crystal & system & functional & remark & shortest interatomic distance from Mg [angstrom] \\
\hline
additional magnesium atom in the amorphous SnO$_{2}$ matrix & net charge +2, mean of per-cell minimum-energy sites & r²SCAN & this method missed its lab check; a learned potential made the glass & 1.95 \\